## trigonal rubidium iron palladium fluoride (RbFePdF6) (space group P312, No. 149)
r2SCAN+U results
me*: 24.00 m_e

## tetragonal thallium iron bromide (TlFeBr4) (space group I41/amd, No. 141)
r2SCAN+U+rVV10 results
me*: 6.10 m_e

## triclinic copper zinc indium sulfide (CuZn3InS5) (space group P1, No. 1)
r2SCAN meta-GGA results
me*: 0.20 m_e

## trigonal rubidium thallium molybdenum bromide (RbTlMoBr6) (space group P-31c, No. 163)
r2SCAN+U+rVV10 results
me*: 5.30 m_e

## rhombohedral Ca2LuSbO6 (space group R-3, No. 148)
r2SCAN meta-GGA results
me*: 0.43 m_e

## (N2H5)2(C2N8) (space group P-1)
r2SCAN+rVV10 results
me*: 5.60 m_e

## trigonal iridium bromide (IrBr3) (space group P-31m, No. 162)
r2SCAN+rVV10 results
me*: 1.40 m_e

## hexagonal potassium chromium sulfide (KCr3S3) (space group P63/m, No. 176)
r2SCAN meta-GGA results
me*: 1.30 m_e